Within G₀W₀@r2SCAN, GeO5Y2 [C2/c, No. 15] is found to have a theoretical lowest direct QP bandgap (G0W0, before subtracting the exciton binding energy) of 6.65 eV.
alpha-N4Si3 was studied in G₀W₀@r2SCAN, where its theoretical lowest direct QP bandgap (G0W0, before subtracting the exciton binding energy) equals 7.09 eV.
Within G₀W₀@r2SCAN, O11Se2V2 [C2/c, No. 15] is found to have a theoretical lowest direct QP bandgap (G0W0, before subtracting the exciton binding energy) of 4.21 eV.
Within G₀W₀@r2SCAN, Cs2NaHoCl6 [Fm-3m] (remark: 4f levels left out) is found to have a theoretical lowest direct QP bandgap (G0W0, before subtracting the exciton binding energy) of 8.66 eV.
orthorhombic ClO4Rb was studied in G₀W₀@r2SCAN, where its theoretical lowest direct QP bandgap (G0W0, before subtracting the exciton binding energy) equals 10.16 eV.
the barium lutetium oxide Ba3Lu4O9 [R3, No. 146] was studied in G₀W₀@r2SCAN, where its theoretical lowest direct QP bandgap (G0W0, before subtracting the exciton binding energy) equals 5.54 eV.
GeO5Sc2 [C2/c, No. 15] was studied in G₀W₀@r2SCAN, where its theoretical lowest direct QP bandgap (G0W0, before subtracting the exciton binding energy) equals 7.18 eV.
Within G₀W₀@r2SCAN, cubic pyrochlore Ge2O7Sc2 is found to have a theoretical lowest direct QP bandgap (G0W0, before subtracting the exciton binding energy) of 6.57 eV.
O12P2SZr2 [Pc, No. 7] was studied in G₀W₀@r2SCAN, where its theoretical lowest direct QP bandgap (G0W0, before subtracting the exciton binding energy) equals 7.71 eV.
Al2GeS [I-42d, No. 122] was studied in G₀W₀@r2SCAN, where its theoretical lowest direct QP bandgap (G0W0, before subtracting the exciton binding energy) equals 2.41 eV.
Within G₀W₀@r2SCAN, γ-H2Mg [Pbcn, No. 60] is found to have a theoretical lowest direct QP bandgap (G0W0, before subtracting the exciton binding energy) of 6.33 eV.
Within G₀W₀@r2SCAN, wolframite-type O4ScTa is found to have a theoretical lowest direct QP bandgap (G0W0, before subtracting the exciton binding energy) of 6.35 eV.